Calculated properties

We ran LDA on CrHfN (P4/nmm) and found that its theoretical electronic band gap is 0.00 eV. When pyrite-type MgTe2 (Pa-3) is calculated with LDA, the theoretical electronic band gap is 0.92 eV. We ran vdW-DF-cx on ordered Hg0.5Zn0.5SnSb2 (Fmm2) and found that its theoretical electronic band gap is 0.00 eV. When Bi3Ba4LiO12 (Im-3m) (+2% uniaxial strain along [111]) is calculated with HSE06 (remark: doubtful: two programs disagree under PBEsol), the theoretical electronic band gap is 2.01 eV. We ran HSE06 on Au3AgNi2Cr2 (Fmmm) (on the lattice of Cr2Pd2AgAu3) and found that its theoretical electronic band gap is 0.00 eV. We ran HSE06 on In6PAs2Sb3 (Cm) and found that its theoretical electronic band gap is 0.00 eV. We ran SCAN on ordered Ca5N2Se0.5S1.5 (P1) and found that its theoretical electronic band gap is 1.75 eV. When ordered Hf0.75Ti0.25Se1.25Te0.75 (P3m1) (+0.8% uniaxial strain along [1-100]) is calculated with HSE06+D3(BJ), the theoretical electronic band gap is 0.00 eV.